DFT results

Within ωB97X-D3(BJ), the gas-phase ligand exchange WH2Cp2 + AlH3 → WH3Cp + AlH2Cp is found to have a transition-state entropy at 298 K and 1 bar (relative to the separated reactants, triplet path, step 1 of 2) of -134.9 J/(mol K) and a zero-point contribution to the transition-state enthalpy (relative to the separated reactants, triplet path, step 1 of 2) of 4.6 kJ/mol.
face-centred cubic iridium with a clean, flat (221) surface (primitive surface cell) was studied in PBEsol with spin–orbit coupling + Boltzmann transport (remark: the same calculation in r2SCAN missed its lab check), where its diffuse scattering fraction 1 - p (0 for specular scattering) equals 0.682, its ⟨Δρ·d⟩ per surface, average over current directions, thick film equals 4.64 μΩ cm nm, its thickness-normalised excess resistivity Δρ·d for one surface of a thick film, current in the [1-10] direction equals 3.49 μΩ cm nm, its thickness-normalised excess resistivity Δρ·d for one surface of a thick film, current in the [11-4] direction equals 5.79 μΩ cm nm, its unrelaxed 1 − p, with p the Fuchs specularity parameter (0 for specular reflection) equals 0.667 and its excess resistivity × film thickness per surface, thick-film limit, assuming completely diffuse surface scattering equals 6.80 μΩ cm nm.
Within rev-vdW-DF2//r2SCAN+rVV10, the reaction TiCl3* + F* + HCl(g) → TiCl4* + HF(g) at a top Ti atom (originally bonded to 4 O and 2 F) on fluorinated anatase TiO2(101) (10.3 F nm⁻²) (1.16 nm² cell) (remark: not checked against measurements; a state may be metastable) is found to have a ΔE_uptake of the ligand of 0.28 eV.
A free-standing 0.45 nm thick (110) film of MoSi2 (I4/mmm) (2 atomic layers, 300 K, current along [1-1-1]) was studied in RPBE on rescaled r2SCAN geometries (remark: not checked against measurements), where its width-normalized ballistic conductance equals 4.38 G₀/nm, its specific ballistic conductance G_b/A equals 0.742 ×10¹⁵ S/m², its Sharvin conductance per unit area relative to the bulk value equals 5.11 and its σ/σ_bulk in the constant relaxation time approximation with τ = τ_bulk equals 3.24.